Simulation summary

Within GAM, monoclinic Co2 Nb3 Rh1 (#8) (remark: doubtful: it includes the strain energy of another functional's geometry) is found to have an energy of mixing ΔE$_{mix}$ (reference states: NbRh and NbCo, both in space group P2/m) of 23.11 meV/atom.